[Boltzmann equation in the hybrid HSE06] Cu2LaO4 (C2/m), temperature: 300: mean relative phonon linewidth at 300 K (HSE06) = 1.8 %, relative coherence contribution to the lattice thermal conductivity at 300 K (BTE, HSE06) = 5.69 %